| formula | symmetry | system | theory | result |
|---|---|---|---|---|
| Rb2KTcO4 | I-4, No. 82 | - | PBEsol | energy of formation -1.61 eV per atom |
| CoCu3Al4(110) | P4/mmm, No. 123 | 6.2 Å thick film | r²SCAN+rVV10 | density of states within about 0.2 eV of the Fermi level 0.255 states/eV per atom; spin polarisation near the Fermi level -5.47 %; largest spin moment on one atom 1.232 μB |